Simulation summary

Q: What does a mean-field microkinetic model on rev-vdW-DF2 (worse than guessing on published processes) give for thermally activated (plasma-free) ALD of Mo₃Si on Mo₃Si(110) with Si termination, exposures in the order MoF₅, SiH₄, H₂ (doses: 10 Pa for 2 s then 100 Pa for 10 s then 100 Pa for 10 s, with 5 s purges) (remark: this model missed its lab check; growth from the precursor alone may be false; some by-products' volatility is assumed; saturation is unsure, as dense layers rebuild the surface; by-products leave only because the model's crowding weakens their binding; self-limited growth, off the film's composition; the outcome rests on a by-product's vapour pressure, which is very unsure)?
A: The net Mo growth per cycle (100 °C) is 0.54 atoms/nm² and the net Si growth per cycle (100 °C) is 1.1 atoms/nm².

Q: What does a mean-field microkinetic model on rev-vdW-DF2 (worse than guessing on published processes) give for thermal ALD of Mo on Mo(110) from Mo(CO)6, then CH3CH(CH3)OH (doses: 10 Pa for 2 s then 100 Pa for 10 s, with 5 s purges) (remark: this model missed its lab check; the model has no sink for the precursor's carbon, so any that stays limits growth; saturation is unsure, as dense layers rebuild the surface; unlimited, CVD-like growth from an endless supply of gas, with solid C favoured; the precursor alone deposits more if its residues can form a compound)?
A: The net Mo growth per cycle (300 °C) is 2500 atoms/nm².